Computed values

In4AlP4Sb (space group Imm2) by DFT-PBEsol => transverse speed of sound in a polycrystal 2.533 km/s, elastic Debye temperature 284.6 K
LaCoNiP2 (space group I-4m2) by DFT-HSE06 => transverse speed of sound in a polycrystal 3.200 km/s, elastic Debye temperature 418.8 K
Y4Sn3Ge (yttrium tin germanide) (space group Cm) by MACE-MPA-0 (machine-learned potential) => transverse speed of sound in a polycrystal 2.577 km/s, elastic Debye temperature 285.3 K
ZrTiVO (space group Immm) by PET-OMat-S (machine-learned potential) => transverse speed of sound in a polycrystal 2.624 km/s, elastic Debye temperature 357.2 K
Al8Cu3Ir intermetallic (space group P422) by DFT (LDA) => transverse speed of sound in a polycrystal 2.860 km/s, elastic Debye temperature 392.4 K
Sn2Ge4SiC (space group Fmm2) by SevenNet-l3i5 (machine-learned potential) => transverse speed of sound in a polycrystal 2.081 km/s, elastic Debye temperature 245.7 K
In3GaSbPAs2 (space group Cm) by DFT (LDA) => transverse speed of sound in a polycrystal 2.267 km/s, elastic Debye temperature 251.3 K
Hf3InN4 (hafnium indium nitride) (space group Pm-3m) by MACE-MPA-0 (machine-learned potential) => transverse speed of sound in a polycrystal 2.915 km/s, elastic Debye temperature 425.5 K
Hf3ZrS2 (space group P-3m1) by DFT-PBEsol => transverse speed of sound in a polycrystal 2.374 km/s, elastic Debye temperature 296.6 K
MgZn5CdO7 (space group Cm) by MACE-MPA-0 (machine-learned potential) => transverse speed of sound in a polycrystal 2.667 km/s, elastic Debye temperature 380.5 K
Fe2CoPt6Ni3 intermetallic (space group C2/m) by EAM (force field) => transverse speed of sound in a polycrystal 1.857 km/s, elastic Debye temperature 267.4 K
TiNb2Al9 intermetallic (space group P-3m1) by PET-OMAD-S (machine-learned potential) => transverse speed of sound in a polycrystal 3.523 km/s, elastic Debye temperature 469.4 K
Cs2Ag2ZrS4 (cesium silver zirconium sulfide) (space group C222) by DFT-PBEsol => transverse speed of sound in a polycrystal 1.833 km/s, elastic Debye temperature 200.0 K
ZnCo3Ge2 (zinc cobalt germanide) (space group P6/mmm) by DFT-PBEsol => transverse speed of sound in a polycrystal 3.188 km/s, elastic Debye temperature 445.6 K
Na4GaICl4 (space group C2/m) by PET-MAD-S 1.6 (machine-learned potential) => transverse speed of sound in a polycrystal 2.097 km/s, elastic Debye temperature 236.1 K
ScIn2AlO6 (scandium indium aluminum oxide) (space group C2/m) by DFT-PBEsol => transverse speed of sound in a polycrystal 3.851 km/s, elastic Debye temperature 575.0 K
RbK3Tl2I6 (rubidium potassium thallium iodide) (space group C2) by PET-MAD-S 1.6 (machine-learned potential) => transverse speed of sound in a polycrystal 1.209 km/s, elastic Debye temperature 112.6 K
Ge4Sn2S4TeSe (space group Cm) by DFT-PBEsol => transverse speed of sound in a polycrystal 2.264 km/s, elastic Debye temperature 265.7 K
In3GaP2Sb2 (space group Cm) by PET-OMat-S+D3(BJ) (machine-learned potential) => transverse speed of sound in a polycrystal 2.224 km/s, elastic Debye temperature 241.6 K
Fe3Sn2Pb intermetallic (space group P-6m2) by DFT-PBEsol => transverse speed of sound in a polycrystal 2.365 km/s, elastic Debye temperature 300.0 K
CsRbTlInTe2 (space group Pm) by PET-OMat-S (machine-learned potential) => transverse speed of sound in a polycrystal 0.840 km/s, elastic Debye temperature 78.43 K
Li2PbGeTe2SSe (space group Cm) by MACE-MPA-0 (machine-learned potential) => transverse speed of sound in a polycrystal 1.412 km/s, elastic Debye temperature 154.7 K
Ag4TiTeS3 (space group Cm) by PET-OMat-S (machine-learned potential) => transverse speed of sound in a polycrystal 1.642 km/s, elastic Debye temperature 189.3 K
TaNb3Co4Ge4 (tantalum niobium cobalt germanide) (space group P-43m) by SevenNet-0 (machine-learned potential) => transverse speed of sound in a polycrystal 1.853 km/s, elastic Debye temperature 248.3 K
HgZn3Te3S (space group Cm) by Stillinger-Weber (force field) => transverse speed of sound in a polycrystal 1.911 km/s, elastic Debye temperature 212.2 K
BaSr3Ca4Sn4 intermetallic (space group Pm) by DFT-PBEsol => transverse speed of sound in a polycrystal 2.198 km/s, elastic Debye temperature 222.9 K
BeCdSSe (space group Pmm2) by DFT-r2SCAN => transverse speed of sound in a polycrystal 2.531 km/s, elastic Debye temperature 306.2 K
IrSiGe (space group Pmn21) by PET-OMat-S (machine-learned potential) => transverse speed of sound in a polycrystal 2.611 km/s, elastic Debye temperature 340.6 K
CsHTe3 (space group P21) by DFT-PBEsol => transverse speed of sound in a polycrystal 0.848 km/s, elastic Debye temperature 84.61 K
Mg2Zn2CdS5 (magnesium zinc cadmium sulfide) (space group Cm) by PET-OMAD-S+D3(BJ) (machine-learned potential) => transverse speed of sound in a polycrystal 2.440 km/s, elastic Debye temperature 296.8 K
Ba2SrNiO4 (barium strontium nickel oxide) (space group C2/c) by rigid-ion Morse (force field) (remark: doubtful: it relaxed to a cell whose proportions differ from the given one's by over 8%) => transverse speed of sound in a polycrystal 2.285 km/s, elastic Debye temperature 289.9 K
CdHgZn2Te4 (space group Cm) by SevenNet-0 (machine-learned potential) => transverse speed of sound in a polycrystal 1.390 km/s, elastic Debye temperature 145.5 K